{"formula": "t-barium tetrafluorostannate", "case": "2D sheet, 1 layer", "xc": "RPBE+D3", "electron affinity (EA) [eV]": 1.37}
{"formula": "BaSnS2", "sg": "P21/c", "case": "(010) surface, 18.0 Å film", "xc": "DFT (PBEsol)", "electron affinity (EA) [eV]": 2.07}
{"formula": "HfPt2S6", "sg": "P-31m, No. 162", "case": "2D sheet, 2 layers", "xc": "rVV10", "electron affinity (EA) [eV]": 4.85}
{"formula": "Ge2Sb2Se5", "case": "2D sheet", "xc": "DFT (PBEsol)", "electron affinity (EA) [eV]": 4.71}
{"formula": "(010)-oriented SnGeSi4 surface", "sg": "Imm2, No. 44", "case": "12.0 Å film, hydrogen-capped", "xc": "DFT (PBEsol)", "electron affinity (EA) [eV]": 3.75}
{"formula": "GeBi2Se2Te2", "sg": "R3m, No. 160", "case": "2D sheet, 1 layer", "xc": "LAK", "remark": "doubtful", "electron affinity (EA) [eV]": 4.39}
{"formula": "In2GaAs3", "sg": "I-4m2", "case": "(100) surface, 8.4 Å film", "xc": "PBE+D3(BJ)", "electron affinity (EA) [eV]": 3.96}
{"formula": "In3Al2P4As", "sg": "R3m", "case": "(11-20) surface, 6.1 Å film", "xc": "PBEsol+D3(BJ)", "electron affinity (EA) [eV]": 4.72}
{"formula": "PbGeO2", "sg": "Pc", "case": "sheet, 1 layer", "xc": "DFT-LDA", "electron affinity (EA) [eV]": 2.55}
{"formula": "HfZrSe4", "sg": "C2/m, No. 12", "case": "2D sheet, 2 layers", "xc": "rev-vdW-DF2", "electron affinity (EA) [eV]": 5.34}
{"formula": "Mg3STe2", "sg": "P-3m1", "case": "(11-20) surface, 4.0 Å film", "xc": "HSE06 hybrid DFT", "electron affinity (EA) [eV]": 3.15}
{"formula": "(11-20)-oriented Sn5SeTe4 surface", "sg": "R-3m, No. 166", "case": "8.8 Å film", "xc": "DFT (PBEsol)", "electron affinity (EA) [eV]": 4.06}
{"formula": "(100)-oriented WRuO4 surface", "sg": "P-421m, No. 113", "case": "4.8 Å film", "xc": "DFT (PBEsol)", "electron affinity (EA) [eV]": 4.99}
{"formula": "(11-20)-oriented Pb2SeTe surface", "sg": "R-3m, No. 166", "case": "9.0 Å film", "xc": "HSEsol", "electron affinity (EA) [eV]": 3.73}
{"formula": "(11-20)-oriented Cd2STe surface", "sg": "R3m, No. 160", "case": "6.7 Å film", "xc": "PBE0@PBE", "electron affinity (EA) [eV]": 3.53}
{"formula": "2H-tungsten ditelluride", "case": "2D sheet, 1 layer", "xc": "optB86b-vdW", "electron affinity (EA) [eV]": 3.73}